First-principles data

* ordered SrZr₀.₅Ti₀.₅O₃ [C2/m], neutral strontium vacancy, 30-atom cell, from the pure elements: r²SCAN+rVV10 (remark: doubtful: it includes the strain energy of another functional's geometry) formation energy 9.9 eV
* RbPbTlBr₆ [P312], (112̄0) facet, 11.3 Å film: PBEsol+D3(BJ) calculated band gap 1.6 eV
* HfTiNbN₃ [P3m1], (112̄0) facet, 9.3 Å film: BLYP E_vac − EF 2.5 eV
* K₂HTiF₇ [P2₁/m], substitutional bismuth impurity at the titanium site, 1 in 4: RS-DDH calculated ε(lowest unoccupied) − ε(highest occupied) 4.260 eV, total spin magnetic moment of the cell 1 Bohr magnetons, max. atomic spin moment ms 0.205 Bohr magnetons